Simulation summary

Formula & Space group & Case & Method & Surface energy [J/m²] \\
\hline
(11$\bar{2}$0)-oriented AlInSb$_2$ surface & R3m, no. 160 & slab thickness = 8.9 Å & SevenNet-0 (machine-learned potential) & 0.36 \\